Ga2PSb (F-43m) by r2SCAN => volume 24.4 Å3/atom
CoB (cobalt monoboride) (Cmcm, #63) by PBEsol => density 7.636 g/cc, nearest-neighbor distance averaged over all atoms 1.947 angstrom, unit cell dimension a 2.814 angstrom, b-axis lattice constant 7.142 angstrom, unit-cell parameter c 3.018 angstrom, average nearest-neighbor distance at the 7-coordinate Co site 2.093 angstrom [lab value: CoB (Pnma): density = 7.25 g/cm³ (single crystal, 291 K, specific gravity)]
SrTiO₃ (strontium titanium trioxide) (R3m, #160) by revPBE (remark: doubtful: it includes the strain energy of another functional's geometry) => relative energy E_rel (reference: P4mm structure) -0.76 meV/atom
Ga4N (Pm-3m) by PET-OMat-S (machine-learned potential) (remark: without LO-TO splitting) => ω_max(Γ) 204 cm⁻¹